Calculated properties

Cd2Re2O7 (Fd-3m) was studied in MS2, where its spin moment of Re equals 0.74 μB.